According to transition-state theory with Eckart tunneling on ωB97M-V//ωB97X-D3(BJ), the gas-phase ligand exchange SiF(CH3)3 + Al(CH3)3 → Si(CH3)4 + Al(CH3)2F (remark: not checked against measurements) has a decadic logarithm of the reaction rate constant in cm³ per molecule per second at 100 °C in the high-pressure limit of -24.8, a decadic logarithm of the reaction rate constant in cm³ per molecule per second at 200 °C in the high-pressure limit of -22.7, a decadic logarithm of the reaction rate constant in cm³ per molecule per second at 300 °C in the high-pressure limit of -21.3 and a decadic logarithm of the reaction rate constant in cm³ per molecule per second at 400 °C in the high-pressure limit of -20.3.
At the r2SCAN meta-GGA level, ScN (Fm-3m) (in tension along [111], other stresses relaxed) (remark: past the first instability in r2SCAN) shows a strain perpendicular to both the pulling direction and [1-10] at 10% axial extension of -1.1 %, a strain perpendicular to both the pulling direction and [1-10] at 12.5% axial extension of -1.2 %, a strain perpendicular to both the pulling direction and [1-10] at 15% axial extension of -1.3 %, a strain perpendicular to both the pulling direction and [1-10] at 17.5% axial extension of -1.3 %, a strain perpendicular to both the pulling direction and [1-10] at 20% axial extension of -1.3 % and a strain perpendicular to both the pulling direction and [1-10] at 22.5% axial extension of -1.2 %.
At the PW6B95-D3(BJ)//ωB97X-D3(BJ) level, the reactant complex of the gas-phase oxidative addition CoCl2 + SiH2Cl2 → CoH(SiHCl2)Cl2 (quartet) (remark: not checked against measurements) shows a ΔH(298 K) relative to separated reactants of -39.0 kJ mol⁻¹.
According to PBEsol ΔSCF on r2SCAN geometries, a N atom occupying an O lattice site complexed with a Ta atom occupying a Zr lattice site in monoclinic ZrO2 (P21/c) (charge 0, on the O site with 4 Zr at 2.15 to 2.27 Å, atom: O with 1 Ta at 1.98 Å and 2 Zr at 2.14 to 2.21 Å, 2.0 Å from the defect) (remark: such values missed their lab check) has an oxygen 1s core-electron binding energy minus its value at the same site in the defect-free lattice of 0.25 eV and an O 1s BE shift referenced to the mean over O sites in the pristine host of 0.02 eV.